Calculated properties

[a mean-field microkinetic model on rev-vdW-DF2 (worse than guessing on published processes)] thermal ALD of Rh on Rh(111) from Rh(CH2CHCH2)3, then CH3OH, doses: 10 Pa for 2 s then 100 Pa for 10 s, with 5 s purges (remark: this model missed its lab check; the model has no sink for the precursor's carbon, so any that stays limits growth; no growth of Rh, with solid C favoured; that may be false, as this functional puts deposition too far uphill): net Rh deposition per ALD cycle at 100 °C = 0.00 atoms/nm², net Rh deposition per ALD cycle at 200 °C = 0.00 atoms/nm², net Rh deposition per ALD cycle at 300 °C = 0.00 atoms/nm², net Rh deposition per ALD cycle at 400 °C = 0.012 atoms/nm²